[r²SCAN] a-In–Ga–Zn–O with cation ratio In:Ga:Zn = 3:1:1, Zn atom (bonded to 4 O; to 5 O without the defect; 2.57 Å from the defect) at an O vacancy holding one H (charge -1; as H on metal; the missing O was bonded to 2 In and 1 Zn; nearest metals In at 1.6 Å, In at 2.1 Å, In at 2.2 Å, Zn at 2.6 Å and Zn at 3.1 Å) (remark: such values missed their lab check; a learned potential made the glass; it may ionize in a larger cell; metals trap two of the electrons, and in HSE06 such forms are almost never as stable as charge +1; the sign means little, as η is near 1): ⁶⁷Zn quadrupole coupling constant (C_Q) = -23.1 MHz, electric-field-gradient (EFG) asymmetry η = 0.93
[RPBE ΔSCF on r2SCAN+rVV10 geometries] Ir(111) slab with a p(2×2) array of O adatoms in threefold fcc positions (¼ monolayer), Zn atom (in C2H5Zn; bonded to C, and to 3 Ir of the surface) of reacted ZnEt2 (split into C2H5Zn (on Ir) and C2H5 (on Ir)), coverage 0.98 per nm² (remark: not checked against measurements; other products may be lower): core-level Zn 2p3/2 binding-energy shift (relative to Zn bonded to 2 C in gaseous ZnEt2, after adding the adsorbate-free surface's work function) = -1.88 eV
[r²SCAN] W segregated at the fcc Cu Σ5 (210)[001] symmetric tilt GB, substituting for Cu, 3.5 solute atoms per nm²: min. W-Cu interatomic distance, d_min = 2.62 angstrom, Bader partial charge on the W solute = 0.64 e, additional expansion perpendicular to the boundary plane vs. the clean boundary = 0.11 angstrom
[r2SCAN with spin–orbit coupling] orthorhombic Mo3NiB3 [Cmcm, #63], r2SCAN structure, axes a < b < c: ballistic conductance per unit area across the (001) plane = 0.465 ×10¹⁵ S/m², ballistic conductance per unit area across the (100) plane = 0.481 ×10¹⁵ S/m², ballistic conductance per unit area across the (010) plane = 0.515 ×10¹⁵ S/m², ballistic conductance per unit area across the (110) plane = 0.495 ×10¹⁵ S/m², ballistic conductance per unit area across the (101) plane = 0.482 ×10¹⁵ S/m², ballistic conductance per unit area across the (011) plane = 0.521 ×10¹⁵ S/m²
[r²SCAN] zircon-type ZrSiO4, Au-for-Si substitution: net atomic charge of Au from Bader analysis, defect charge state +1 = 1.52 e, net atomic charge of Au from Bader analysis, defect charge state 0 = 1.34 e, net atomic charge of Au from Bader analysis, defect charge state -1 = 1.16 e, net atomic charge of Au from Bader analysis, defect charge state -2 = 0.86 e, net atomic charge of Au from Bader analysis, defect charge state -3 = 0.45 e
[r2SCAN+rVV10] free-standing (111) slab of polar orthorhombic (Pca21) HfO2 with 3 cation layers, polar axis c, with 4 H2O taken up on each face and 1 × (H⁺ taken off on the positive face and H⁺ added on the negative face) per 45 Å² cell (remark: not checked against measurements): layer-averaged cation Bader charge (cation layer 1, numbered from the positive face of the polarisation) = 2.66 e, layer-averaged cation Bader charge (cation layer 2, numbered from the positive face of the polarisation) = 2.66 e, layer-averaged cation Bader charge (cation layer 3, numbered from the positive face of the polarisation) = 2.66 e
[LC-ωPBE-D3(BJ)/SMD//B3LYP-D4] reaction producing AlF2(OOH)(H2O) plus Al(OH)3(H2O) from Al(OH)2(OAlF2(H2O))(H2O) and H2O2 in aqueous medium, undissociated molecules at 1 mol/L in pure water, no explicit solvent (remark: checked against only a few measurements): ΔG_rxn at 25 °C = 60.5 kJ mol⁻¹
[HSE06] vacant O site in amorphous In–Zn oxide (In:Zn = 1:3), 153-atom sample no. 5, Fermi level at the conduction band minimum, against ½O2 (remark: a learned potential made the glass; not checked against measurements): lowest defect formation energy over all sites, charge state +2 = 2.10 eV, lowest defect formation energy over all sites, charge state 0 = 2.11 eV
[r²SCAN] amorphous InGaZnO4 of low density (5.24 g/cm³), O atom (bonded to 1 In and 2 Ga; to 1 In, 2 Ga and 1 Zn without the defect; 3.29 Å from the defect) at an O vacancy holding one H (charge +1; as H on metal; the missing O was bonded to 1 In, 1 Ga and 1 Zn; nearest metals In at 2.1 Å, Zn at 2.4 Å, Ga at 3.3 Å, In at 3.5 Å and Zn at 3.7 Å) (remark: not checked against measurements; a learned potential made the glass; includes a lasting rearrangement of the glass; without the cell's charged background, about 0.2 eV higher per unit of positive charge; with the core hole its sign may differ): initial-state O 1s binding energy relative to the average for oxygen in the defect-free film = -0.11 eV, O 1s binding energy shift in the initial-state approximation, relative to the same atom without the defect = -0.14 eV
[DD-r2SCAN] β-Ga2O3, O vacancy neighboring H in an interstitial position, on the O site with 3 Ga neighbours at a mean 1.91 Å, net spin 0 μB at charge +3 and 1 μB at charge +2, in a metastable form at charge +3 (remark: it has rearranged away from the named sites; one charge is never the lowest (negative U); the pair isn't bound at some charges; one vibration describes it poorly; from an extrapolated curve; such values missed their lab check): dimensionless Huang–Rhys coupling constant S for the defect relaxing in charge state +2 from its charge +3 geometry = 57
[HSE06 + Boltzmann transport with a constant mean free path] Lu2Ir3Si5 [Ibam], r2SCAN structure, axes c < a < b (remark: the same calculation in r2SCAN missed its lab check): ordinary Hall coefficient for B ∥ a and ω_cτ ≪ 1 at 295 K (R_H < 0 for electrons) = 8.87 ×10⁻¹⁰ m³/C, ordinary Hall coefficient for B ∥ b and ω_cτ ≪ 1 at 295 K (R_H < 0 for electrons) = 0.154 ×10⁻¹⁰ m³/C, low-field ordinary Hall coefficient R_H at 295 K for B ∥ c = 6.04 ×10⁻¹⁰ m³/C, direction-averaged initial slope dρ_H/dB of the ordinary Hall resistivity at 295 K (negative if electron-like) = 5.02 ×10⁻¹⁰ m³/C
[rev-vdW-DF2] SiH3N(C(CH3)(NCH(CH3)2))(CH(CH3)2)* → iPr-amd* + SiH3* on the Ni-terminated δ-Ni2Si(100) surface (axes b < a < c), iPr-amd: N,N'-diisopropylacetamidinate (remark: not checked against measurements): ΔE_r (each adsorbed species calculated separately) = -0.60 eV
[PBE0-D3(BJ)/SMD//B3LYP-D4] the aqueous cleavage of the Ge-H bond of GeH(GeH3)2-H (a cluster model of germanium) by water, 4 further explicit waters, in pure water, direct path with no adduct (remark: this method missed its lab check; ωB97M-V's barriers for Ge and SiGe are far above those from measured etch rates): maximum Gibbs energy rise from the reactants or any minimum to a later transition state at 25 °C = 178.1 kJ mol⁻¹, per-bond log10 TST rate (rate in s⁻¹) in water alone at T = 25 °C = -18.4
[harmonic transition-state theory on r2SCAN+rVV10//rev-vdW-DF2] loss of one Br atom from adsorbed MoOBr to the surface, forming MoO* and Br*, on Si-terminated Mo3Si(110) (remark: the same calculation in rev-vdW-DF2 missed its lab check on barriers): 200 °C forward rate constant, log10(k/s⁻¹) = 4.1, 300 °C forward rate constant, log10(k/s⁻¹) = 5.5, 400 °C forward rate constant, log10(k/s⁻¹) = 6.5, log10 of the site-normalized backward rate constant in s⁻¹ at unit coverages, 300 °C = 11.6
[transition-state theory on r2SCAN+rVV10] clean (100)-oriented TiN surface, bis(ethylbenzene)molybdenum adsorbed on a full inhibitor layer of pyridine (bound by pyridine → C5H4N* + ½ H2; 4.5 per nm²), less one molecule per cell,, 1.78 nm² cell (remark: not checked against measurements; a structure isn't fully relaxed; with estimated vibrations): base-10 logarithm of the rate constant for desorption of the intact molecule in s⁻¹ at 150 °C = 11.8
[ωB97M-V//r2SCAN+rVV10] Si2Cl6 on clean Ge(100)-p(2×2) with buckled dimers, coverage 0.78 per nm², intact (remark: the same calculation in r2SCAN+rVV10 missed its lab check; at best metastable, as a reacted form is lower in r2SCAN+rVV10): binding energy to the surface (negative if bound) = -0.92 eV
[r2SCAN ΔSCF on r2SCAN+rVV10 geometries] adsorbate-free Rh(111), Cl atom (bonded to Si) of intact adsorbed SiCl2, coverage 1.01 per nm² (remark: not checked against measurements; at best metastable, as a reacted form is lower): ΔBE(Cl 2p3/2) vs. Cl bonded to Si in SiCl2(g) (adsorbate-free surface work function Φ added) = -2.16 eV, initial-state contribution to the Cl 2p3/2 core-level shift relative to Cl bonded to Si in gas-phase SiCl2, with the work function of the adsorbate-free surface added = 0.09 eV, final-state contribution to the Cl 2p3/2 core-level shift relative to Cl bonded to Si in gas-phase SiCl2, with the work function of the adsorbate-free surface added = -2.25 eV
[r²SCAN] polar orthorhombic (Pca21) Hf0.5Zr0.5O2 with Sc on 6.25% of the cation sites and compensating vacancies on 1.56% of the O sites, (001) film at +1% biaxial strain, one quasi-random Hf15Zr15Sc2O63 cell (remark: not checked against measurements): orientationally averaged static dielectric constant, clamped cell = 24.4, out-of-plane static relative permittivity of the film, strain-clamped = 25.8, one third of the trace of the optical dielectric tensor = 4.82, clamped static relative permittivity along a (long axis) = 20.9, static dielectric constant along b at fixed strain = 26.6, static k value along the polar c axis at fixed strain = 25.8
[rev-vdW-DF2] surface reaction MoCl4(ads) + Al(ads) → MoCl3(ads) + AlCl(ads) on Mo(110) (remark: this method puts whole depositions too far uphill): ΔE_r (each adsorbed species calculated separately) = 0.58 eV
[PBEsol on HSE06 geometries] alpha-quartz SiO2 [P3221, #154], Mg-for-Si substitution neighboring a P-for-Si substitution, charge 0, spin 1/2, about C1 symmetry, nucleus: P with 4 O at 1.48 to 1.55 Å, part of the defect, 4.16 Å from the atom with the most spin (remark: HSE06, which gave the structure, may spread the hole too far; the isotropic part lacks core polarization; in a test radical the isotropic part was over 25% off the all-electron value): ³¹P Fermi contact hyperfine constant = -0.41 MHz, axial hyperfine parameter b of phosphorus-31 (with A∥ = a + 2b) = 0.32 MHz
[RPBE + transition-state theory with a kT/h prefactor] regular Al-O bond near the interface of Al2O3 on As-terminated In0.5Ga0.5As(001), 1.0 Å into the amorphous Al2O3 from interface 1, the upper As-terminated (001) face of In0.5Ga0.5As against Al2O3, total charge 0, reaction: Al-O + H2 → Al-H + H-O (remark: one path at one site in one model; the bonds that change differ from those named; not checked against measurements): lg(k_f/s⁻¹), ZPE-corrected, at 125 °C = -15.6, lg(k_f/s⁻¹), ZPE-corrected, at 400 °C = -3.7, decadic logarithm of the ZPVE-corrected rate constant of the reverse reaction in s⁻¹ at 125 °C = 9.9, decadic logarithm of the ZPVE-corrected rate constant of the reverse reaction in s⁻¹ at 400 °C = 11.4
[HSE06 ΔSCF on r2SCAN geometries] amorphous In-Ga oxide (In:Ga = 1:2), O atom (neighbours Ga at 1.88 Å (which has 5 O), Ga at 1.91 Å (5 O), In at 2.02 Å (5 O); 2.51 Å from the defect) at an O vacancy holding one H (charge -1; as H on metal; the missing O was bonded to 2 In and 2 Ga; nearest metals Ga at 1.9 Å, Ga at 2.4 Å, In at 2.5 Å, In at 2.6 Å and In at 2.7 Å) (remark: not checked against measurements; a learned potential made the glass; metals trap two of the electrons, and in HSE06 such forms are almost never as stable as charge +1; without the cell's charged background, about 0.2 eV higher per unit of positive charge): O 1s binding energy relative to the average for oxygen in the defect-free film = -0.25 eV
[HSE06 on r2SCAN geometries] amorphous In-Ga-Zn oxide (In:Ga:Zn = 1:2:1), Ga atom (bonded to 4 O; 3.72 Å from the defect) (the lower in coupling of 2 such) at an O vacancy (charge 0; the missing O was bonded to 3 In and 1 Ga; nearest metals In at 1.3 Å, Ga at 2.0 Å, In at 2.4 Å, In at 2.5 Å and Zn at 3.1 Å) (remark: such values missed their lab check; a learned potential made the glass; the sign means little, as η is near 1): C_Q (e²qQ/h) of ⁷¹Ga = 19.0 MHz
[PBEsol ΔSCF on r2SCAN geometries] wurtzite ZnO, Si-for-Zn substitution neighboring a Sn-for-Zn substitution, charge +2, atom: Sn with 4 O at 2.10 to 2.58 Å, part of the defect (remark: such values missed their lab check, which had only other elements): Sn 3d core-level binding energy shift relative to substitutional Sn on the Zn site in charge state +2 = -1.27 eV
[ωB97M-V/SMD//B3LYP-D4] second intermediate that forms as the HF2⁻ ion splits the Si–N bond of an aqueous Si(NH2)2F-NHSiH3 cluster used to model Si3N4, 2 further explicit waters, etchant at 1 mol/L, associative path; at this point: adduct: Wiberg bond index (WBI) for the Si-N bond to the departing group = 0.77, IAO-derived charge of the silicon center = 1.85 e, leaving N atom charge (IAO) = -1.20 e
[PBEsol] Al-site Ag at the [1-10] symmetric tilt Σ3 (112) grain boundary in CsCl-type RuAl, one solute atom per 0.87 nm² (remark: not checked against measurements; a lower, rearranged form isn't counted): Rice-Wang change in work of separation per solute atom, solute left in its as-cleaved position (negative if embrittling) = -0.77 eV
[optB88-vdW//rev-vdW-DF2] the reaction Ru(C6H6)(chd)* → Ru(cyclo[CCHCHCHCHCH])(chd)* + H* on Ru(0001) precovered with 7.5 H per nm², 1.59 nm² cell, chd: 1,3-cyclohexadiene (remark: the same calculation in rev-vdW-DF2 missed its lab check on clean surfaces' barriers): activation barrier relative to the adsorbed reactant = 0.83 eV, change in apparent activation energy relative to the clean surface, both measured from the gas phase = 0.26 eV
[HSE06 on r2SCAN+rVV10 geometries] freestanding anatase (I41/amd) TiO2 (101) slab with 3 cation layers, bare (remark: not checked against measurements; these methods wrongly put other TiO2 phases below rutile): relative energy with respect to the bulk rutile phase (P42/mnm) = 136.2 meV per cation, energy of the parent bulk crystal relative to bulk rutile (P42/mnm) = -91.7 meV per cation
[PBE0-D3(BJ)//ωB97X-D3(BJ)] gaseous RhF2(NH2), name: amidodifluororhodium (remark: not checked against measurements; a ground state's spin is unsure): vertical ionization energy = 9.94 eV, adiabatic ionisation potential (AIP) = 9.62 eV, vertical first electron affinity = 2.05 eV, adiabatic electron affinity EA_ad = 2.49 eV
[transition-state theory on r2SCAN+rVV10] amorphous MoO3 with 4.1 OH per nm² (a model of molybdenum's native oxide), reaction Mo(cht)(CO)3 → Mo(cht)(CO)2* + CO (Mo(cht)(CO)3 = tricarbonyl(cycloheptatriene)molybdenum), 1.46 nm² cell, gas at 10 Pa (remark: this method missed its lab check on sticking probabilities; an upper limit; from a constrained structure, not a true saddle; one patch of a glass that a learned potential made; with estimated vibrations): log10 of the reaction probability at 250 °C = -1.4
[LC-ωPBE-D3(BJ)/SMD//B3LYP-D4] Si–C bond scission by water in the low-k SiOCH cluster model Si(CH3)3–CH3 under aqueous conditions, 3 further explicit waters, in pure water, dissociative path (remark: this method missed its lab check; no saddle was found, so a constrained structure stands in for it): free energy of the second transition state (Si–O bond formation and hydrogen transfer) with respect to the isolated reactants at 25 °C = 212.4 kJ mol⁻¹
[LC-ωPBE-D3(BJ)/SMD//B3LYP-D4] aqueous cleavage of the Si-O bond of Si(OSi(OH)3)F2-OSi(OH)3 (a cluster model of SiO2) by F⁻, 3 further explicit waters, etchant at 1 mol/L, an alternative to the lowest path found, associative path (remark: this method missed its lab check): maximum Gibbs energy rise from the reactants or any minimum to a later transition state at 25 °C = 56.2 kJ mol⁻¹